DFT results

Gold replacing silicon in zinc-blende GeSi (ordered model, charge +1) was studied in r2SCAN (remark: rough, as its electronic state depends on the k-points), where its off-center displacement of Au equals 0.12 Å.